crystal & symmetry & case & functional & remark & result \\
\hline
Cu7In6 & R-3m & Hg incorporated on the In sublattice (16-fold site), substitution level 1/24 & r²SCAN & - & average DOS within approximately ±0.4 eV of the Fermi level 0.326 states/eV per atom \\
Zr6RhSb2 & P31m & Pb substituting for Sb, 1 in 6 & vdW-DF3-opt1 & - & average DOS within approximately ±0.4 eV of the Fermi level 0.909 states/eV per atom \\
Hf2CuAs4 & P-4m2 & neutral As on the Cu site, 28-atom supercell & r²SCAN & - & average DOS within approximately ±0.4 eV of the Fermi level 0.319 states/eV per atom \\
Ti3FeIr2 & P4/mmm & - & r²SCAN & - & average DOS within approximately ±0.4 eV of the Fermi level 0.711 states/eV per atom \\
AgCu2Al3In & Amm2 & - & PBEsol & - & average DOS within approximately ±0.4 eV of the Fermi level 0.358 states/eV per atom \\
MgCu6Al & P-6m2 & neutral Mg-on-Cu antisite (site 2 of 2), 24-atom cell & PBEsol & - & average DOS within approximately ±0.4 eV of the Fermi level 0.306 states/eV per atom \\
Pt2In3 & P-3m1 & Cd incorporated on the In sublattice (11-fold site), substitution level 1/18 & PBEsol & - & average DOS within approximately ±0.4 eV of the Fermi level 0.248 states/eV per atom \\
YbNi2Si2 & I4/mmm & - & r2SCAN+SOC & - & average DOS within approximately ±0.4 eV of the Fermi level 2.276 states/eV per atom \\
Sc3Rh2Ag & P4/mmm & neutral missing Sc atom (13-fold site), 24-atom supercell & HSE06 & - & average DOS within approximately ±0.4 eV of the Fermi level 0.430 states/eV per atom \\
MoNbAs3 & C2/m & - & HISS & - & average DOS within approximately ±0.4 eV of the Fermi level 0.330 states/eV per atom \\
Ba2Ir2BGe2 & C2/m & neutral Ge on the B site, 28-atom supercell & rev-vdW-DF2 & - & average DOS within approximately ±0.4 eV of the Fermi level 0.416 states/eV per atom \\
In3AlN3P & P3m1 & C substituting for N (next to 1 Al), 1 in 12 & HISS & - & average DOS within approximately ±0.4 eV of the Fermi level 0.050 states/eV per atom \\
ScNi2Sb & Fm-3m & - & PBEsol & - & average DOS within approximately ±0.4 eV of the Fermi level 0.479 states/eV per atom \\
A15 V3Sn & Pm-3n & Au incorporated on the Sn sublattice, substitution level 1/8 & optPBE-vdW & - & average DOS within approximately ±0.4 eV of the Fermi level 1.367 states/eV per atom \\
HfNbN2 & P-6m2 & - & HSE06 & - & average DOS within approximately ±0.4 eV of the Fermi level 0.232 states/eV per atom \\
Hf2PdAg3 & P4mm & neutral Ag-on-Hf antisite (next to 9 Ag and 1 Pd), 24-atom cell & r2SCAN+SOC & - & average DOS within approximately ±0.4 eV of the Fermi level 0.386 states/eV per atom \\
CaAuZn2Ge & I4mm & - & MGGAC & - & average DOS within approximately ±0.4 eV of the Fermi level 0.290 states/eV per atom \\
Ba2MgGa7 & P-4m2 & La incorporated on the Ba sublattice, 25% La doping & HSE06 & doubtful & average DOS within approximately ±0.4 eV of the Fermi level 0.256 states/eV per atom \\
Ti4Nb3N7 & C2/m & neutral missing N atom (site 4 of 4), 42-atom supercell & HISS & - & average DOS within approximately ±0.4 eV of the Fermi level 0.270 states/eV per atom \\
Ni3Si & Pm-3m & Pb incorporated on the Si sublattice, substitution level 1/8 & r2SCAN+SOC & - & average DOS within approximately ±0.4 eV of the Fermi level 0.628 states/eV per atom \\
La2Pd3Zn6 & P31m & neutral interstitial Zn, 33-atom supercell & r2SCAN+SOC & - & average DOS within approximately ±0.4 eV of the Fermi level 0.447 states/eV per atom \\
La2Pd2Au3 & C2/m & neutral missing Pd atom, 28-atom supercell & r2SCAN+D3(BJ) & - & average DOS within approximately ±0.4 eV of the Fermi level 0.479 states/eV per atom \\
Rh3CoRu3Ti & Pmm2 & - & r²SCAN & - & average DOS within approximately ±0.4 eV of the Fermi level 1.008 states/eV per atom; electron spin polarization in an energy window around E_F 4.60 %; maximum site-projected spin moment 1.830 μB \\
BaZnGa & Pnma & - & r2SCAN+D4+SOC & - & average DOS within approximately ±0.4 eV of the Fermi level 0.632 states/eV per atom \\
ordered Ba0.5Ca0.5NiSi & P4mm & Lu incorporated on the Ba sublattice, substitution level 1/4 & r2SCAN+SOC & - & average DOS within approximately ±0.4 eV of the Fermi level 0.667 states/eV per atom \\
SrPt2As2 & P21/c & - & LDA+SOC & - & average DOS within approximately ±0.4 eV of the Fermi level 0.459 states/eV per atom \\
Hf3Zr2Ge3 & P63/mcm & - & rev-vdW-DF2 & - & average DOS within approximately ±0.4 eV of the Fermi level 0.510 states/eV per atom \\
CaRhAl5 & P4/mmm & La substituting for Ca, 1 in 4 & r2SCAN+SOC & - & average DOS within approximately ±0.4 eV of the Fermi level 0.301 states/eV per atom \\
Pt4Pd5Ge4 & P-1 & neutral missing Pt atom, 26-atom supercell & MS2 & - & average DOS within approximately ±0.4 eV of the Fermi level 0.348 states/eV per atom \\
Sr2CuO3 & Immm & Mg incorporated on the Cu sublattice, substitution level 1/5 & r²SCAN & - & average DOS within approximately ±0.4 eV of the Fermi level 0.124 states/eV per atom \\
Ag5AuGe2 & Amm2 & - & r²SCAN & - & average DOS within approximately ±0.4 eV of the Fermi level 0.277 states/eV per atom \\
Ca3Cu2Ni2As4 & P-3m1 & - & HSE12s & - & average DOS within approximately ±0.4 eV of the Fermi level 0.298 states/eV per atom \\